| compound | space group | case | functional | remark | result |
|---|---|---|---|---|---|
| bond-breaking step SiH₄* → SiH₃* + H* on silicon-precovered ruthenium (101̄5), 5.9 Si nm⁻² | - | slab cell with a surface area of 1.35 nm² | RPBE//rev-vdW-DF2 | no saddle was found on the path | peak energy of the proposed pathway relative to the adsorbed products at infinite separation 1.00 eV; maximum energy along the proposed reaction path, relative to the gas-phase reactant -1.20 eV |
| (2×1)-reconstructed Si₀.₅Ge₀.₅(100) surface with each dimer atom terminated by one hydrogen atom | - | etch step (*Si)2(*SiH)Ge(OH) + H2O(g) + H2O(g) → (*Si)2Ge(OH)2 + *SiH2 + H2O(g) (H2O breaking the Ge-Si dimer bond, with a second H2O as the proton's relay), cleavage of the 2.46 Å bond of the Ge initially coordinated by O at 1.81 Å and Si at 2.40, 2.41 and 2.46 Å, cell area 1.22 nm² | transition-state theory on HSE06-D3(BJ)//r²SCAN+rVV10 | r2SCAN+rVV10 missed its lab check on barriers; a lower path may exist; one random arrangement of the alloy; the saddle may be that of another motion | log10(k/s⁻¹) for barrier crossing from the adsorbed state at 25 °C -13.4; log10(k/s⁻¹) for barrier crossing from the adsorbed state at 250 °C -2.4; log10(k/s⁻¹) for barrier crossing from the adsorbed state at 600 °C 3.3 |
| N_O-H complex near the a-HfO₂/a-InGa₃Zn₂O₈ interface | - | 0.6 Å from interface 1 on the amorphous InGa₃Zn₂O₈ side | HISS | one site in one model; a metastable level in HSE06; the glass itself may hold the carrier; the passivant doesn't stay bonded at the defect; includes a wider rearrangement of the stack; the same calculation in HSE06 missed its lab check | (+4/+3) charge transition level above the VBM of amorphous InGa₃Zn₂O₈ 3.33 eV; (+3/+2) charge transition level above the VBM of amorphous InGa₃Zn₂O₈ 3.14 eV; (+2/+1) charge transition level above the VBM of amorphous InGa₃Zn₂O₈ 3.16 eV |
| PtAl₂ (platinum dialuminide) | Fm3̄m, No. 225 | vacancy-mediated tantalum diffusion, substitutional on the Al site, paired with V_Al | optB86b-vdW on r²SCAN geometries | not checked against measurements; activation energies built on it missed their lab check | 3D migration barrier 1.33 eV; highest saddle-point energy for solute jumps, relative to the most stable solute–vacancy pair 1.33 eV |
| HfZrO₄ (HZO) | Pc, No. 7 | Ga_Hf-Ga_Hf associate, polar orthorhombic phase, Hf and Zr in alternate (001) planes, charge -1, spin 1/2, about C1 symmetry, nucleus: O with 2 Hf at 2.04 to 2.14 Å and 1 Zr at 2.15 Å, 4.92 Å from the atom with the most spin | HSE06 | this charge is never the stable one | smallest-magnitude principal value of the ¹⁷O hyperfine tensor -0.36 MHz; intermediate-magnitude principal value of the ¹⁷O hyperfine tensor -0.48 MHz; ¹⁷O principal hyperfine coupling constant (largest in magnitude) -8.91 MHz; core correction A1c to the ¹⁷O Fermi-contact hyperfine coupling 2.31 MHz |
| α-cristobalite SiO2(101) with 4.9 single silanols per nm² | - | gain peak (mostly the symmetric C-H stretch of CH3 bonded to In) in the infrared difference spectrum (after less before, reacting groups only, field normal to the surface, 20 cm-1 line width) of the step Hf-O-H* + InMe3 → Hf-O-InMe2* + CH4 (earlier: HfCl4 binds at O-H and loses Cl as HCl, then H2O replaces the grafted group's Cl with OH, releasing HCl (three times)), 1.6 nm² cell | r²SCAN+rVV10 | not checked against measurements; the product may have lower forms | integrated absorption intensity A gained per cell, as for one IR line of equal height 10 km/mol |
| bare GaN(10-10) | - | C atom (in C3H7O; bonded to H, O and 2 C) of reacted iPrOH (split into C3H7O (on Ga) and H (on N)), coverage 1.01 per nm² | HSE06 ΔSCF on r²SCAN+rVV10 geometries | not checked against measurements; other products may be lower | ΔBE(C 1s) vs. gas-phase iPrOH C bonded to H, O and 2 C -1.75 eV |
| V_O containing one H in amorphous In_4Ga_1Sn_1O_x | - | 0 charge state, H–Sn and H–In bond lengths 1.82 and 1.95 Å, shortest H···O distance 2.75 Å | r2SCAN | a learned potential made the glass | Bader atomic charge of H -0.47 e |
| HfO₂ (hafnium oxide) | Pca2₁, No. 29 | La_Hf-Mg_Hf associate, charge 0, spin 1/2, about C1 symmetry, nucleus: La with 8 O at 2.19 to 2.99 Å, part of the defect, 4.04 Å from the atom with the most spin | PBEsol on HSE06 geometries | the electron may be partly the host's own | spin-up minus spin-down electron count in the atom's Voronoi cell 0.001 electrons |
| HfF₄(1̄11) facet | - | reaction Hf(CH3)* + 3 F* → Hf vacancy + HfF3(CH3)(g) at a top Hf atom (originally bonded to 6 F), 1.78 nm² slab cell | rev-vdW-DF2//r²SCAN+rVV10 | not checked against measurements | desorption energy of the volatile etch product 2.20 eV |
| amorphous multicomponent oxide with In, Ga and Zn cations in a mole ratio of 2:3:1 | - | O atom (bonded to 1 In and 2 Ga; 3.27 Å from the defect) at an O vacancy with one H 2.6 Å away (charge -1; as H on metal; the missing O was bonded to 3 In; the metals nearest to the vacant site are In at 1.5 Å, In at 2.0 Å, In at 2.3 Å, Ga at 3.1 Å and Zn at 3.2 Å) | r2SCAN | such values missed their lab check; a learned potential made the glass; metals trap two of the electrons, and in HSE06 such forms are almost never as stable as charge +1 | C_Q(¹⁷O) 4.55 MHz; quadrupole asymmetry parameter η 0.61 |
| 2H-aluminum nitride | - | C_N-Zr_Al associate, charge -1, spin 1/2, about Cs symmetry, nucleus: C with 3 Al at 1.89 to 1.91 Å and 1 Zr at 2.14 Å, part of the defect, 2.14 Å from the atom with the most spin | r²SCAN on HSE06 geometries | rough, as it's sensitive to the k-mesh; in a test radical the isotropic part was over 25% off the all-electron value | ¹³C isotropic hyperfine parameter a_iso -3.56 MHz; ¹³C anisotropic hyperfine parameter b (A∥ = a + 2b) 1.62 MHz |